Simulation summary

| Formula | Symmetry | Functional | Result |
|---|---|---|---|
| Y₂₀Ge₁₂C | P2/m, No. 10 | r²SCAN | mean Bader charge (Y) 1.50 e; mean Bader charge (Ge) -2.23 e; mean Bader charge (C) -2.58 e |
| Bi₄Y₂S₉ | P3̄c1, No. 165 | r2SCAN+rVV10 | energy above hull 52 meV/atom; cohesive energy 4.16 eV/atom; density 5.45 g/cm³; formation energy with spin-orbit coupling -0.965 eV/atom |
| C₇H₁₄ClN₁₀O₆Pr | P1̄, No. 2 | r2SCAN+rVV10 | electrons per atom (filled shells, Pr 5d) 1.1; band centre from the valence band top (filled shells, Pr 5d) -3.78 eV; electrons per atom (filled shells, C 2p) 2.3; band centre from the valence band top (filled shells, C 2p) -5.90 eV; electrons per atom (filled shells, O 2p) 4.7; band centre from the valence band top (filled shells, O 2p) -3.67 eV |
| GaMoZr | Imma, No. 74 | r²SCAN | absorption of a small sphere in water (400 to 700 nm) 13 μm²/μm³; absorption of a small sphere in water (700 to 1350 nm) 4.0 μm²/μm³ |
| Mn₃Rb₂S₄ | Ibam, No. 72 | r2SCAN+rVV10 | field gradient Vzz (Rb) 1.66 ×10²¹ V/m²; field gradient's asymmetry (Rb) 0.73; quadrupole coupling size (Rb) 5.36 MHz; highest NQR line (Rb) 2.91 MHz; field gradient Vzz (S) -2.59 ×10²¹ V/m²; field gradient's asymmetry (S) 0.28 |
| Ag2AlBSe4 | I-4 | GW (G0W0@r2SCAN) | computed band gap 2.5 eV |
| Li2Cu2F5 | P21/m | HSE06 | computed gap of one spin 4.53 eV |
| PtIr₂Hf | P4/mmm, No. 123 | r²SCAN | mean Bader charge (Hf) 1.93 e; mean Bader charge (Ir) -0.61 e; mean Bader charge (Pt) -0.71 e |